{"formula": "rock-salt InSe", "sg": "#225", "xc": "r²SCAN", "density of states N(E) averaged over approximately EF ± 0.4 eV [states/eV per atom]": 0.435}
{"formula": "tetragonal Ag₆GaZn", "sg": "#123", "case": "Cd-on-Ga substitution (Cd_Ga), 1 in every 4 substituted", "xc": "PBEsol+D3(BJ)", "remark": "doubtful: it includes the strain energy of another functional's geometry", "substitutional energy [eV]": -0.03}
{"formula": "cubic CaGaInLa(110) slab", "sg": "#216", "case": "5.3 Å thick", "xc": "MVS", "density of states N(E) averaged over approximately EF ± 0.2 eV [states/eV per atom]": 1.098}
{"formula": "rhombohedral HfO₆Pb₂Sn", "sg": "#146", "case": "neutral missing Pb atom (v_Pb) (site 1 of 2), relative to the pure elements, supercell of 30 atoms", "xc": "GGA-PBEsol", "E_form [eV]": 4.09}
{"formula": "trigonal Ca₂InPd₄Sn(101̄0) slab", "sg": "#164", "case": "3.9 Å thick", "xc": "r²SCAN", "mean distance to the closest neighbouring atom [Å]": 2.700, "slab thickness d between the centres of the outermost atoms [Å]": 2.673, "shortest nearest-neighbor distance [Å]": 2.671}
{"formula": "SrMgCu2Si2", "sg": "P-3m1", "case": "neutral H interstitial, 24-atom cell, from the pure elements", "xc": "WC", "remark": "doubtful: it includes the strain energy of another functional's geometry", "E_form [eV]": -0.45}
{"formula": "MgZr2Mo", "sg": "P4/mmm", "case": "(110) surface, 7.2 Å film", "xc": "DFT-LDA", "remark": "doubtful: it includes the strain energy of another functional's geometry", "surface formation energy [J m⁻²]": 1.80}
{"formula": "monoclinic Ba₃Ga₄Si₂", "sg": "#12", "xc": "r²SCAN+SOC", "density of states N(E) averaged over approximately EF ± 0.4 eV [states/eV per atom]": 0.420}
{"formula": "trigonal BGa₃N₃P", "sg": "#156", "case": "neutral H in an interstitial position (Hᵢ), 32-atom supercell", "xc": "HSE", "calculated widest gap in the density of states around EF [eV]": 0.624, "calculated HOMO-LUMO gap [eV]": 0.000}
{"formula": "tetragonal BiIn₂Pt₉", "sg": "#123", "case": "Sb-on-Bi substitution (Sb_Bi), 1 in every 4 substituted", "xc": "GGA-PBEsol", "density of states N(E) averaged over approximately EF ± 0.4 eV [states/eV per atom]": 0.493}
{"formula": "trigonal CuO₂Zn", "sg": "#156", "case": "Bi-on-Cu substitution (Bi_Cu), 25% Bi doping", "xc": "r²SCAN", "unit cell dimension a [Å]": 3.247, "c-axis lattice parameter [Å]": 5.498, "average distance from the dopant site to its 4 nearest neighbors [Å]": 2.230, "relative variation of the volume per atom [%]": 7.423}
{"formula": "cubic As₃Zr₄", "sg": "#220", "case": "neutral missing Zr atom (v_Zr), supercell of 28 atoms, under zirconium-rich conditions", "xc": "DFT-LDA", "remark": "doubtful: it includes the strain energy of another functional's geometry", "E_form [eV]": 1.99}
{"formula": "tetragonal Mo₂Ta₃W(110) slab", "sg": "#123", "case": "6.8 Å thick", "xc": "EAM (force field)", "surface formation energy [J m⁻²]": 2.17}
{"formula": "tetragonal HgTe₂Zn(110) slab", "sg": "#122", "case": "8.9 Å thick", "xc": "r²SCAN", "surface formation energy [J m⁻²]": 0.22}
{"formula": "rhombohedral AsSc₂Te", "sg": "#166", "xc": "HSE", "remark": "doubtful: it includes the strain energy of another functional's geometry", "formation energy from the elements [eV atom⁻¹]": -1.51}
{"formula": "rhombohedral InS", "sg": "#166", "case": "sheet, layer count 4", "xc": "OFR2", "electron affinity [eV]": 4.64}